Computed values

formula; space group; case; theory; remark; result
amorphous phase of In-Ga-Zn-O with 5:1:6 cation stoichiometry; -; "O atom (bonded to 1 In and 3 Zn; 3.20 Å from the defect) at an O vacancy (charge 0; the missing O was bonded to 1 In and 2 Zn; nearest metals In at 1.3 Å, Zn at 1.7 Å, Zn at 2.7 Å, Zn at 2.8 Å and Zn at 3.2 Å)"; LAK on r²SCAN geometries; "such values missed their lab check; a learned potential made the glass; includes a lasting rearrangement of the glass"; ¹⁷O quadrupolar coupling constant C_Q 2.16 MHz
tetragonal HfSiO4; I4_1/amd; Si_Hf-V_Hf pair, charge 0, spin 1, about C1 symmetry, nucleus: O with 1 Si at 1.70 Å and 1 Hf at 2.38 Å, 3.08 Å from the atom with the most spin; DD-PBE0 on HSE06 geometries; -; "¹⁷O Fermi contact term -21.1 MHz; electron–nuclear dipolar coupling constant T for ¹⁷O (A∥ = A_iso + 2T) -65.9 MHz; CQ(¹⁷O) -15.1 MHz; net unpaired spin inside the atomic Voronoi polyhedron 0.895 electrons"
pyridine adsorbed on GaN(10-10), with one NH2 on each top Ga and one H on each top N; -; coverage 1.01 × 10¹⁴ cm⁻², molecular state; r²SCAN+rVV10; -; "distortion energy of the surface on adsorption 0.03 eV; E(adsorbate in adsorbed geometry) − E(relaxed free adsorbate) 0.00 eV; adsorbate-surface interaction energy E_int at the adsorbed geometry -0.53 eV; nonlocal dispersion component of E_ads -0.27 eV"
cluster of 2 manganese atoms on a (0001)-oriented 4H-SiC substrate passivated with one H per uppermost Si atom; -; most stable isomer identified, with any surface reaction; r²SCAN+rVV10; it reacts with the surface, and a lower structure may well be missing; "minimum Mn-Mn interatomic distance in the cluster 2.57 Å; shortest distance to a surface H atom 1.71 Å; Q_Bader of the cluster 1.20 e; cluster net spin magnetic moment from Hirshfeld analysis 6.2 μ_B; metal–support adhesion energy of the whole cluster, with the free cluster held in its adsorbed shape (positive if bound) 1.62 eV"
silicon (100) surface in the 2×1 reconstruction with one iodine atom at each end of every dimer; -; etch step (*Si)2(*SiI)SiI + HF(g) → (*Si)2SiIF + *SiHI (HF breaking the Si-Si dimer bond), 1.18 nm² supercell; r²SCAN+rVV10; "includes the strain of a crowded layer; its k-points omit Γ, so the gap may be too wide"; "calculated pre-reaction bandgap of the thin slab with surface states 1.40 eV; calculated HOMO–LUMO gap of the thin slab at the transition state, including surface states 1.44 eV; calculated Eg of the thin slab with adsorbed products, surface states included 1.43 eV"
bulk solid phase of LaF3; P-3c1; etch reaction LaF3(s) + 2 CH3SH(g) → LaF(SCH3)2(g) + 2 HF(g); r²SCAN+rVV10; -; overall reaction energy, normalised to the number of atoms removed 6.41 eV
adsorbate-free Co (0001) facet; -; "C atom (bonded to H, C and N; one of 2 alike) of intact adsorbed 1,3-dimethylimidazol-2-ylidene, adsorption density 1.19 nm⁻²"; RPBE ΔSCF on r²SCAN+rVV10 geometries; "not checked against measurements; the hole is probably overscreened in this small cell; a charge-transfer final state, so the main line may lie higher"; core-level C 1s binding-energy shift (relative to C bonded to H, C and N in gaseous IMe, after adding the adsorbate-free surface's work function) -0.15 eV
amorphous Ga-Zn oxide (Ga:Zn = 1:5); -; "Ga atom (bonded to 4 O; 3.22 Å from the defect) at an O vacancy (charge 0; the missing O was bonded to 4 Zn; nearest metals Zn at 1.6 Å, Zn at 1.7 Å, Zn at 1.9 Å, Zn at 2.4 Å and Zn at 3.1 Å)"; r²SCAN; "not checked against measurements; a learned potential made the glass; with the core hole its sign may differ"; "initial-state Ga 1s binding energy relative to the average for gallium in the defect-free film -0.66 eV; initial-state gallium 1s core-electron binding energy minus that of the same atom without the defect -0.32 eV"
initially bare rutile TiO2(110), after replacing 0.9 O per nm² by S; -; surface unit cell of 1.15 nm²; r²SCAN+rVV10; sensitive to the slab's thickness; "HOMO level of the slab's upper half relative to vacuum -6.96 eV; lowest empty level of the top half of the slab, measured from vacuum -5.44 eV"
amorphous phase of In-Ga-Zn-O with 1:3:6 cation stoichiometry; -; "Zn atom (bonded to 4 O; to 5 O without the defect; 2.69 Å from the defect) at interstitial H (charge -1; as a hydroxyl; nearest metals Ga at 2.5 Å, Zn at 2.7 Å, Ga at 2.8 Å, Zn at 2.9 Å and In at 2.9 Å)"; HSE06 on r²SCAN geometries; "such values missed their lab check; a learned potential made the glass; metals trap two of the electrons, and in HSE06 such forms are almost never as stable as charge +1; includes a lasting rearrangement of the glass"; QCC C_Q for Zn-67 -27.2 MHz
corundum (Al2O3); -; Hf_Al-V_Al pair, charge +2, spin 2, about C1 symmetry, nucleus: O with 4 Al at 1.87 to 1.98 Å, 4.84 Å from the atom with the most spin; PBEsol on HSE06 geometries; the ground state is unsure; "¹⁷O Fermi contact term -5.12 MHz; electron–nuclear dipolar coupling constant T for ¹⁷O (A∥ = A_iso + 2T) -6.46 MHz; CQ(¹⁷O) 3.08 MHz; net unpaired spin inside the atomic Voronoi polyhedron 0.158 electrons"
amorphous gallium zinc oxide with an atomic Ga:Zn ratio of 5:1; -; "Ga atom (neighbours O at 1.83, 1.94, 1.98 and 2.20 Å; H at 1.55 Å; nearest metal Ga at 3.00 Å; 1.55 Å from the defect) at interstitial H (charge -1; as H on metal; nearest metals Ga at 1.5 Å, Ga at 2.4 Å, Ga at 2.6 Å, Ga at 3.0 Å and Ga at 3.1 Å)"; HSE06 ΔSCF on r²SCAN geometries; "not checked against measurements; a learned potential made the glass; usually not the lowest form at this charge; without the cell's charged background, about 0.2 eV higher per unit of positive charge"; ΔBE(Ga 2p) relative to the Ga mean in the defect-free film -0.77 eV